{"compound": "GaO₆Y₃", "space_group": "Cmc2₁", "method": "r²SCAN", "Frohlich mass (hole) [m_e]": 3.3, "Frohlich mass (electron) [m_e]": 0.49}
{"compound": "ordered GeSe₀.₅S₀.₅", "space_group": "P2₁/m", "method": "r²SCAN", "Frohlich mass (hole) [m_e]": 1.1, "Frohlich mass (electron) [m_e]": 0.48}
{"compound": "α-B", "space_group": "R-3m", "method": "r²SCAN", "Frohlich mass (hole) [m_e]": 0.34, "Frohlich mass (electron) [m_e]": 0.71}
{"compound": "WMo3S8", "space_group": "P-6m2", "method": "r²SCAN", "Frohlich mass (hole) [m_e]": 1.1, "Frohlich mass (electron) [m_e]": 0.69}
{"compound": "InPSSe₃", "space_group": "P1", "method": "r²SCAN", "Frohlich mass (hole) [m_e]": 0.73, "Frohlich mass (electron) [m_e]": 0.92}
{"compound": "calcium orthostannate", "space_group": "Pbam", "method": "r²SCAN", "Frohlich mass (hole) [m_e]": 3.5, "Frohlich mass (electron) [m_e]": 0.39}
{"compound": "O₆TiZr₂", "space_group": "P4₂/mnm", "method": "r²SCAN", "Frohlich mass (hole) [m_e]": 2.0, "Frohlich mass (electron) [m_e]": 3.5}
{"compound": "Sr3SiO", "space_group": "Pnma", "method": "r²SCAN", "Frohlich mass (hole) [m_e]": 0.26, "Frohlich mass (electron) [m_e]": 0.20}
{"compound": "Cu₂HgS₄Si", "space_group": "Pmn2₁", "method": "r²SCAN", "Frohlich mass (hole) [m_e]": 0.95, "Frohlich mass (electron) [m_e]": 0.21}
{"compound": "CaY2O4", "space_group": "Fd-3m", "method": "r²SCAN", "Frohlich mass (hole) [m_e]": 2.2, "Frohlich mass (electron) [m_e]": 0.74}
{"compound": "theta-alumina", "method": "r²SCAN", "Frohlich mass (hole) [m_e]": 3.6, "Frohlich mass (electron) [m_e]": 0.40}
{"compound": "calcium tungstate", "space_group": "I4₁/a", "method": "r²SCAN", "Frohlich mass (hole) [m_e]": 3.1, "Frohlich mass (electron) [m_e]": 3.7}